DFT results

[HSE06 hybrid DFT] silicon vacancy (V_Si) in the vicinity of the Si(111)-SiO2 interface, depth 0.7 Å in Si (interface 2), 1 O + 3 Si coordination (remark: one site in one model; not converged with the cell's size; this method missed its lab check): Hubbard U of the defect level, U_eff, with q = 0 as the middle charge state = 0.95 eV, Hubbard U of the defect level, U_eff, with q = -1 as the middle charge state = 0.46 eV
[HSE06 hybrid DFT] N on O's site near the interface of SiO2 on the polar faces of 4H-SiC, 0.9 Å into the amorphous SiO2 from interface 1, the Si face, (0001), of 4H-SiC against SiO2, at a site bonded to 2 Si (remark: one site in one model; its rebonding leaves an atom further out short of a bond; not converged with the cell's size; this method missed its lab check): Hubbard U of the defect level, U_eff, with q = +1 as the middle charge state = 0.27 eV
[HSE06 hybrid DFT] an O vacancy near the interface of amorphous La2O3 on amorphous SiO2, 0.1 Å into the amorphous SiO2 from interface 2, at a site bonded to 2 La + 1 Si (remark: one site in one model; a nearby site is lower; a lower state of another sort isn't counted; includes a wider rearrangement of the stack; not converged with the cell's size; this method missed its lab check): Hubbard U of the defect level, U_eff, with q = +1 as the middle charge state = -1.06 eV